Computed values

formula & space group & system & functional & result \\
\hline
Ce2Sr3O6 & C2/m, no. 12 & - & DFT-r2SCAN & crystallographic density Dx 5.31 g cm⁻³; formation energy with respect to competing phases 100 meV per atom; cohesive energy per atom 5.95 eV/atom \\
copper(I) hexafluorophosphate (CuPF6) & R-3, no. 148 & - & DFT-r2SCAN & crystallographic density Dx 3.70 g cm⁻³; formation energy with respect to competing phases 81 meV per atom; cohesive energy per atom 3.93 eV/atom \\
Ag3Si8H8I3 & P321, no. 150 & - & DFT-r2SCAN & crystallographic density Dx 3.02 g cm⁻³; cohesive energy per atom 3.13 eV/atom \\
Co2SiP & C2/m & - & DFT-r2SCAN & crystallographic density Dx 6.35 g cm⁻³; formation energy with respect to competing phases 161 meV per atom; cohesive energy per atom 4.73 eV/atom; N(EF) 0.31 per eV per atom \\
Ni3PtN & Pm-3m & - & DFT-r2SCAN & crystallographic density Dx 11.86 g cm⁻³; formation energy with respect to competing phases 41 meV per atom; N(EF) 1.09 per eV per atom \\
TaZr3Hf2C3N3 & P2/m, no. 10 & - & DFT-PBEsol & crystallographic density Dx 10.44 g cm⁻³; formation energy with respect to competing phases 23 meV per atom; N(EF) 0.27 per eV per atom \\
Ir2Sn4GeSi & P21 & - & DFT (LDA) & crystallographic density Dx 10.04 g cm⁻³; formation energy with respect to competing phases 87 meV per atom; N(EF) 0.38 per eV per atom \\
Ga4CuV2 & P4/mbm, no. 127 & - & DFT-r2SCAN & crystallographic density Dx 6.95 g cm⁻³; formation energy with respect to competing phases 19 meV per atom; cohesive energy per atom 3.76 eV/atom; N(EF) 0.30 per eV per atom \\
HfZr3O8 & P-1 & - & DFT-r2SCAN & crystallographic density Dx 6.84 g cm⁻³; formation energy with respect to competing phases 0 meV per atom; cohesive energy per atom 7.60 eV/atom \\
Pt3Na2P & R-3m, no. 166 & - & DFT-r2SCAN & crystallographic density Dx 11.25 g cm⁻³; formation energy with respect to competing phases 9 meV per atom; cohesive energy per atom 4.34 eV/atom; N(EF) 0.28 per eV per atom \\
ZrTaGa4 & C2/m & - & DFT-r2SCAN & crystallographic density Dx 9.11 g cm⁻³; formation energy with respect to competing phases 52 meV per atom; cohesive energy per atom 4.57 eV/atom; N(EF) 0.25 per eV per atom \\
Au2Ir2RhZr & C2/m, no. 12 & - & DFT-r2SCAN & crystallographic density Dx 16.71 g cm⁻³; formation energy with respect to competing phases 53 meV per atom; cohesive energy per atom 5.84 eV/atom; N(EF) 0.60 per eV per atom \\
Al6Ca2SrC6 & Pnma, no. 62 & - & DFT-r2SCAN & crystallographic density Dx 3.44 g cm⁻³; formation energy with respect to competing phases 94 meV per atom; cohesive energy per atom 5.10 eV/atom \\
BAs3N & P1 & - & DFT-r2SCAN & crystallographic density Dx 3.65 g cm⁻³; formation energy with respect to competing phases 32 meV per atom; cohesive energy per atom 4.44 eV/atom \\
Sc2CaS4 & Pnma, no. 62 & - & DFT-r2SCAN & crystallographic density Dx 2.95 g cm⁻³; formation energy with respect to competing phases -4 meV per atom; cohesive energy per atom 5.41 eV/atom \\
Ni2TaTe2 & Pnma, no. 62 & - & optB88-vdW & crystallographic density Dx 9.08 g cm⁻³; N(EF) 0.56 per eV per atom \\
OsPPo & P21/c & - & DFT-r2SCAN & crystallographic density Dx 11.85 g cm⁻³; formation energy with respect to competing phases 84 meV per atom; cohesive energy per atom 4.76 eV/atom \\
Ir23Ge3O3 & P-1, no. 2 & - & DFT-r2SCAN & crystallographic density Dx 18.51 g cm⁻³; formation energy with respect to competing phases 98 meV per atom; cohesive energy per atom 6.56 eV/atom; N(EF) 0.69 per eV per atom \\
Ga3Fe10Sb4 & P6_3/m, no. 176 & - & DFT-r2SCAN & crystallographic density Dx 7.95 g cm⁻³; formation energy with respect to competing phases 115 meV per atom; cohesive energy per atom 3.82 eV/atom; N(EF) 0.51 per eV per atom \\
LiCu15B16OSe31 & P1 & - & r2SCANh & crystallographic density Dx 5.60 g cm⁻³ \\
CsTi21AlSn6Bi4 & Amm2 & - & r2SCAN+rVV10 & crystallographic density Dx 6.46 g cm⁻³; formation energy with respect to competing phases 44 meV per atom; cohesive energy per atom 4.54 eV/atom; N(EF) 0.72 per eV per atom \\
WONF & Pnma, no. 62 & - & r2SCAN+rVV10 & crystallographic density Dx 7.51 g cm⁻³; formation energy with respect to competing phases 240 meV per atom; cohesive energy per atom 5.84 eV/atom \\
CuW3Zr9C11 & Amm2, no. 38 & non-spin-polarized & DFT-r2SCAN & crystallographic density Dx 8.59 g cm⁻³; cohesive energy per atom 7.44 eV/atom; N(EF) 0.308 per eV per atom \\
ordered Sn1.5Ge0.5O3 & R3, no. 146 & - & DFT-r2SCAN & crystallographic density Dx 5.27 g cm⁻³; formation energy with respect to competing phases 57 meV per atom; cohesive energy per atom 4.70 eV/atom \\